LaSe2I2 [P-1] was studied in r2SCAN+rVV10 shifted to the HSE06 gap, where its refractive index in the long-wavelength limit equals 2.26, its high-frequency dielectric constant equals 5.09, its n at 589 nm equals 2.77, its birefringence Δn at long wavelengths equals 0.340, its double refraction for 589 nm light equals 1.065 and its absorption threshold for vertical transitions at α = 1 μm⁻¹ equals 2.06 eV.
Within DFT-r2SCAN, Sc4Ru2PtIn [R-3m] is found to have a free-carrier plasma frequency of 3.58 eV, an rms electron group velocity at EF of 5.48 ×10⁵ m/s, an electrical resistivity times electron MFP of 22.2 ×10⁻¹⁶ Ω m², a minimum plasma energy ħω_p of 3.38 eV, a maximum plasma energy ħω_p of 3.67 eV and a product of resistivity and electron mean free path along the most favourable axis of 21.2 ×10⁻¹⁶ Ω m².